| Formula | System | Theory | Remark | Relative contribution of the named vibration to the band [%] |
|---|---|---|---|---|
| amorphous SiO$_{2}$ with a surface OH density of 4.1 nm⁻² | band of the Si-O stretch of OH bonded to Hf and Si (one mode per cell) at the reacting site before the step O-H* + O-HfCl3* → (O)2HfCl2* + HCl (earlier: HfCl4 binds at O-H and loses Cl as HCl), 1.5 nm² supercell | r2SCAN+rVV10 | one small patch, and a learned potential made the glass | 76 |